A Mg substitutional on Mn (next to 4 Ge and 4 Mn) in inverse Heusler Mn2CoGe (Mg doping level: 25%) was studied in PBEsol (remark: doubtful), where its electronic density of states near the Fermi level (within about 0.4 eV) equals 0.583 states/eV per atom, its spin polarization near EF equals 40.10 %, its total spin magnetic moment of the cell equals 7.093 μB and its max. atomic spin moment ms equals 2.984 μB.

Neutral Mn on the La site in tetragonal La2MnIr3Si4 (#115) (30-atom supercell, referenced to the pure elements) was studied in PBEsol, where its energy of formation equals 3.6 eV.

An As substitutional on O (site 1 of 4) in monoclinic La2TaNbO8 (#5) (sublattice concentration 1/16) was studied in PBEsol, where its ΔE_sub equals 7.3 eV.

Within r2SCAN, neutral S on the Se site (site 3 of 5) in triclinic Pb5SnSSe5 (#1) (36-atom supercell, referenced to the pure elements) is found to have an energy of formation of 0.0 eV.